Calculated properties

substitutional tungsten (W_Ga) with additional hydrogen near the a-HfO2/a-InGa3Zn2O8 heterointerface, 1.5 Å into the amorphous InGa3Zn2O8 from interface 1
functional: DFT-r2SCAN
remark: one site in one model; includes a wider rearrangement of the stack; not checked against measurements
hydrogen binding energy (positive when bound, relative to the free atom) for a charge-conserving reaction at q = +3: 1.65 eV

an O vacancy with added H near the interface of monoclinic HfO2(001) on amorphous SiO2, 0.8 Å into the monoclinic HfO2 from interface 2
functional: DFT-HSE06
remark: one site in one model; not checked against measurements
hydrogen binding energy (positive when bound, relative to the free atom) for a charge-conserving reaction at q = 0: 3.05 eV